Computed values

hafnium oxide (#29), silicon–titanium complex (Si_Hf–Ti_Hf), charge +1, spin 1/2, about C1 symmetry, nucleus: Hf with 7 O at 2.00 to 2.58 Å, 2.58 Å from the atom with the most spin / HSE (remark: a lower, rearranged state exists; the electron may be partly the host's own; the isotropic part lacks core polarization) / principal component of A(¹⁷⁷Hf) with the smallest absolute value -5.70 MHz / hafnium-177 hyperfine interaction tensor eigenvalue with the middle absolute value -6.53 MHz / ¹⁷⁷Hf principal hyperfine coupling constant (largest in magnitude) -6.73 MHz
HZO (#7), fluorine–tungsten complex (F_O–W_Hf), polar orthorhombic phase, Hf and Zr in alternate (001) planes, charge +1, spin 1, on the O site with 2 Hf and 1 Zr at a mean 2.11 Å, about C1 symmetry, nucleus: Hf with 7 O at 2.05 to 2.26 Å, 3.48 Å from the atom with the most spin / HSE (remark: hardly checked against measurements for such a metal; the isotropic part lacks core polarization) / principal component of A(¹⁷⁷Hf) with the smallest absolute value 6.30 MHz / hafnium-177 hyperfine interaction tensor eigenvalue with the middle absolute value 6.58 MHz / ¹⁷⁷Hf principal hyperfine coupling constant (largest in magnitude) 7.46 MHz